Simulation summary

DFT-r2SCAN gives Co2Rh3 [R-3m] a bulk modulus of 237 GPa.
DFT-r2SCAN predicts that Zn3Pt4Mn [I4/mmm, tetragonal] has a net magnetic moment of 0.00 μB/atom.